Computed values

Task: estimate the r2SCAN+rVV10 result for a substrate-free HfO2 film 6 cation layers thick, cut parallel to the (112) plane of the tetragonal P42/nmc crystal (indexed on a 3.6 × 3.6 × 5.2 Å cell, bare, held to its symmetry) (remark: not checked against measurements; keeps its phase only while its symmetry is held).
Answer: ECN of cation layer 1 from each surface, averaged over the two sides 5.2, ECN of cation layer 2 from each surface, averaged over the two sides 6.9 and ECN of cation layer 3 from each surface, averaged over the two sides 6.9